Calculated properties

HSE06+D3 predicts that carbon dioxide in Pbcn has a total energy with respect to the P42/mnm structure of 4.31 meV/atom.